DFT results

| compound | theory | remark | result |
|---|---|---|---|
| P42/mnm SnO2(110) on Pa-3 MgSe2(100) | r2SCAN+rVV10 with HSE06 band edges | - | valence band offset ΔE_v (positive if lower in MgSe2) -2.35 eV; conduction band offset ΔE_c (positive if lower in MgSe2) -2.16 eV |
| Al(111) deposited on Fe2O3(0001) | r2SCAN+rVV10 | - | shortest distance across the interface 1.78 Å; interface dipole 0.597 eV |
| Ta2N(0001) deposited on AlGaN2(010) [wurtzite (10-10)], fit 2 | r2SCAN+rVV10 with HSE06 band edges | this method failed a lab check: a barrier's change between two metals on one substrate | n-type SBH 1.83 eV; p-type SBH 2.56 eV |
| NaNO3(10-11) deposited on ZnO(11-20) | r2SCAN+rVV10 | - | work of separation (WoS) 0.536 J/m^2; shortest distance across the interface 2.03 Å; interface dipole -1.02 eV |